- Cu1 Ti3 [Pm3̄n, No. 223]: AM05 near-Fermi-level density of states (DOS, window half-width ≈ 0.2 eV) 1.279 states/eV per atom
- NaZnCl3 [R-3], on the lattice of NaMnCl3: HSE computed E_gap 5.35 eV
- ordered In₀.₇₅Ga₀.₂₅Se [R3m, No. 160], under biaxial strain of +1.5% in the (0001) plane: r2SCAN+D3(BJ)-ATM volume per atom 29.0 A^3/atom
- Al1 Ni3 [Fm3̄m, No. 225]: SevenNet-l3i5 (machine-learned potential) (remark: without LO-TO splitting) ω_max(Γ) 320 1/cm